| Crystal | System | Theory | Remark | Result |
|---|---|---|---|---|
| the gas-phase dissociative ionization e⁻ + ZnH(OEt) → Zn(OEt)⁺ + H + 2 e⁻ | - | CCSD(T)//ωB97X-D3(BJ) | not checked against measurements | 0 K thermochemical threshold energy 11.57 eV |
| amorphous ZrSiO4 network | reaction Zr-O + H2O → Zr-OH + H-O of one molecule with one Zr-O bond, lowest found in a search over such bonds | r2SCAN on r2SCAN+rVV10 geometries | barely checked against measurements; a learned potential made the glass; probably about 0.2 eV too low, to judge by coupled cluster on molecules; the search is unsure in glasses with a metal; the attacked bond doesn't fully break | saddle-point energy (isolated molecule + pristine glass taken as zero) -0.75 eV |
| the gas-phase reaction InH2(tBu) → InH2 + tBu | - | a collision-limit estimate on ωB97M-V//PBE0-D3(BJ) | not checked against measurements | log10 of an upper bound on the high-pressure rate constant in s⁻¹ at 200 °C -5.6; log10 of an upper bound on the high-pressure rate constant in s⁻¹ at 300 °C -1.5; log10 of an upper bound on the high-pressure rate constant in s⁻¹ at 400 °C 1.4 |
| germanium dangling bond back-bonded to three germanium atoms near the interface of HfO2 with Ge(001) | 0.4 Å into the Ge from interface 1, the upper (001) face of Ge against HfO2 | HSE | one site in one model; shallow levels aren't counted | thermodynamically stable charge state with the Fermi level at the Ge valence band maximum 0.00 e; equilibrium defect charge for the Fermi level at E_C of Ge -1 e |
| Si(100)-(2×1), with one F on each dimer atom | etch step (*Si)2(*SiF)SiF + HF(g) → (*Si)(*SiF)SiF2 + *SiH (HF breaking the Si-Si back bond), 1.18 nm² cell | HSE06-D3(BJ)//r2SCAN+rVV10 | r2SCAN+rVV10 missed its lab check on barriers | barrier height measured from the adsorbed state 1.66 eV; TS energy relative to separated reactants 1.34 eV; reverse activation energy 1.90 eV |
| cyclo[C(C)CCHCHCH]* on Ru(0001) | - | rev-vdW-DF2 | - | shortest interfacial C–Ru bond, adsorbate C to surface Ru 2.02 angstrom; length of the longest C-C bond within the adsorbed species 1.49 angstrom; intra-adsorbate C–H bond length 1.09 angstrom |
| Al substituting for Hf paired with an O vacancy at the 180° domain wall on (010) in polar orthorhombic (Pca2₁) HfO2 | with the tetragonal pattern reversed and the polar layers in register, which is locally Pbca, charge +1, defect at (0, 0, 0) and (0.25, -0.25, 0.25) of the non-polar parent's cell, 3-fold O site, one defect per 53 Å² of wall, wall moving with oxygen staying in its cation tetrahedron | r2SCAN on r2SCAN+rVV10 geometries | not checked against measurements | energy barrier for moving the defect-free domain wall over the same wall area 2.063 eV |
| bare (110)-oriented molybdenum surface | N atom (in NH2; bonded to 2 H, and to 2 Mo of the surface) of the adsorbed product of the step NH3 → NH2* + H* (NH3 dissociates at a bond to H), coverage 0.89 per nm² | r2SCAN on r2SCAN+rVV10 geometries | the product may have lower forms | Bader charge on N in the ground state -1.33 e; atoms-in-molecules (AIM) charge on N with the core vacancy present and its charge counted -1.35 e; core-hole-induced increase in the adsorbate's Bader electron count (overestimates CT) 0.51 |
| SiMeCl3 adsorbed on amorphous Al2O3 with 7.2 OH per nm² | coverage 0.90 per nm², intact | r2SCAN+rVV10 | one small patch, and a learned potential made the glass; the surface is metastable, as it has a lower form; at best metastable, as a reacted form is lower in r2SCAN+rVV10; a bond of the surface opens | surface distortion energy 0.65 eV; energy cost of distorting the adsorbate from its free geometry to its adsorbed geometry 2.58 eV; E_int between the deformed adsorbate and surface -4.07 eV; nonlocal dispersion contribution to the adsorption energy -0.43 eV |
| CHCHCHCHCC* on the Mo/N-terminated β-Mo2N(001) surface | - | rev-vdW-DF2 | - | shortest interfacial C–Mo bond, adsorbate C to surface Mo 2.10 angstrom; length of the longest C-C bond within the adsorbed species 1.45 angstrom |
| a Ga dangling bond (backed by two As and one O) with added H near the interface of Al2O3 on Ga-terminated GaAs(001) | 0.5 Å into the GaAs from interface 2, the lower cation-terminated (001) face of GaAs against Al2O3 | HISS | one site in one model; shallow levels aren't counted; a lower structure may be missing | stable charge state q for E_F anywhere in the GaAs band gap 0.00 e |
| gas-phase dissociation WOCl4(NHMe2)⁺ (in loosely held pieces) → WOCl3(NHMe2) + Cl⁺ | - | ωB97M-V//ωB97X-D3(BJ) | not checked against measurements | dissociation energy (T = 0 K) 6.37 eV |